First-principles data

TiPBr (P-6m2), +1.5% biaxial strain in the (0001) plane
functional: r2SCAN+rVV10
energy relative to the unstrained cell: 4.570 meV/atom
mean in-plane stress, positive in tension: 2.244 GPa

intermetallic TaMnCoAl (F-43m), -0.75% uniaxial strain along [110]
functional: r2SCAN
remark: doubtful: it includes the strain energy of another functional's geometry
energy relative to the unstrained cell: -0.807 meV/atom

ordered Cd0.5Zn0.5Cl2, two-dimensional crystal, +3.6% biaxial strain in its plane
functional: PBE
energy relative to the unstrained cell: 12.74 meV/atom
mean in-plane stress, positive in tension: 1.473 N/m

trigonal selenium (P3121), +2% uniaxial strain along [11-20]
functional: r2SCAN+D3(BJ)
energy relative to the unstrained cell: 0.260 meV/atom
uniaxial stress, positive in tension: 0.179 GPa

titanium molybdenum carbide (Ti4Mo4C5) (Cm), +1% biaxial strain in the (010) plane
functional: PET-OMAD-S (machine-learned potential)
energy relative to the unstrained cell: 3.060 meV/atom
mean in-plane stress, positive in tension: 4.142 GPa

TaNb3P4 (C2), +1.5% biaxial strain in the (010) plane
functional: PET-OMAD-S (machine-learned potential)
energy relative to the unstrained cell: 6.983 meV/atom
mean in-plane stress, positive in tension: 4.880 GPa

β-cuprous chloride, -1.6% uniaxial strain along [1-100]
functional: LDA
remark: doubtful: it includes the strain energy of another functional's geometry
energy relative to the unstrained cell: -2.419 meV/atom

intermetallic CoCu (C2/m), +0.8% uniaxial strain along [100]
functional: MEAM (force field)
energy relative to the unstrained cell: 0.427 meV/atom
uniaxial stress, positive in tension: 1.469 GPa

4H-silicon carbide (P63mc), +1% uniaxial strain along [0001]
functional: Vashishta (force field)
energy relative to the unstrained cell: 1.190 meV/atom
uniaxial stress, positive in tension: 3.736 GPa

Si4Ge3C (P-43m), +3% uniaxial strain along [111]
functional: SevenNet-0 (machine-learned potential)
energy relative to the unstrained cell: 4.633 meV/atom
uniaxial stress, positive in tension: 2.717 GPa

ZrCl4 (P2/c), +1.5% biaxial strain in the (010) plane
functional: LDA
energy relative to the unstrained cell: 1.238 meV/atom
mean in-plane stress, positive in tension: 0.512 GPa

Ga2AlBAs4 (P3m1), -3% uniaxial strain along [1-100]
functional: PET-OMAD-S (machine-learned potential)
energy relative to the unstrained cell: 6.176 meV/atom
uniaxial stress, positive in tension: -3.227 GPa